First-principles data

Rb3P2Br9 (P-3m1) was studied in r2SCAN+rVV10 shifted to the HSE06 gap, where its long-wavelength refractive index equals 2.34, its ε∞ equals 5.50, its index of refraction at 589 nm equals 2.82, its birefringence Δn at long wavelengths equals 0.012, its birefringence (λ = 589 nm) equals 0.144 and its optical absorption edge at 1 μm⁻¹ (direct transitions only) equals 2.08 eV.
Within r2SCAN+rVV10, C2H8CdCl3N (P21/c) is found to have an E_hull of 62 meV/atom, a crystal binding energy relative to isolated atoms of 3.54 eV/atom and a crystal density of 2.41 g/cm³.